Simulation summary

Q: What does r2SCAN give for D03 Ta<sub>3</sub>W (T/K = 300)?
A: The cubic anharmonic force as a percentage of the harmonic force at classical thermal displacements is 9, the % of heat-carrying phonon scattering from 4ph processes is 15 and the percentage contribution of tunneling to thermal conductivity is 0.00.

Task: estimate the HSE06 with spin–orbit coupling result for electrons in SrGa2As2 (space group P2/m).
Answer: Seebeck coefficient S at T = 300 K and doping concentration 1e+18 cm⁻³ -265 uV/K, Seebeck coefficient S at T = 300 K and doping concentration 1e+19 cm⁻³ -108 uV/K, Seebeck coefficient S at T = 300 K and doping concentration 1e+20 cm⁻³ -88 uV/K and Seebeck coefficient S at T = 300 K and doping concentration 1e+21 cm⁻³ -42 uV/K

Task: estimate the HSE06 with spin–orbit coupling result for Bi<sub>3</sub>LaMg<sub>3</sub> (space group No. 148).
Answer: relaxation-time-normalized electrical conductivity of the undoped crystal parallel to the a axis at 300 K 0.00045 ×10¹⁸ per Ω m s, relaxation-time-normalized electrical conductivity of the undoped crystal parallel to the a axis at 600 K 0.12 ×10¹⁸ per Ω m s, relaxation-time-normalized electrical conductivity of the undoped crystal parallel to the a axis at 900 K 0.91 ×10¹⁸ per Ω m s, relaxation-time-normalized electrical conductivity of the undoped crystal parallel to the c axis at 300 K 0.00047 ×10¹⁸ per Ω m s, relaxation-time-normalized electrical conductivity of the undoped crystal parallel to the c axis at 600 K 0.11 ×10¹⁸ per Ω m s and relaxation-time-normalized electrical conductivity of the undoped crystal parallel to the c axis at 900 K 0.82 ×10¹⁸ per Ω m s

Task: estimate the r2SCAN result for CuS<sub>7</sub>Sm<sub>3</sub>Sn (space group No. 173).
Answer: elastic constant C<sub>11</sub> 114 GPa, elastic constant C<sub>12</sub> 38.0 GPa, elastic constant C<sub>13</sub> 50.2 GPa, elastic constant C<sub>33</sub> 63.0 GPa and elastic constant C<sub>44</sub> 33.1 GPa